Calculated properties

Q: What does rev-vdW-DF2//r2SCAN+rVV10 give for the etch step (*Si)SnF3 + HF(g) → *SiH + SnF4(g) (HF breaking the last Sn-Si back bond; once the site has reacted with 2 F2; Sn in place of the reacting Si atom) on Si(100)-(2×1), with one F on each dimer atom (1.18 nm² cell) (remark: not checked against measurements)?
A: The adsorption energy before reaction (negative if bound) is -0.37 eV.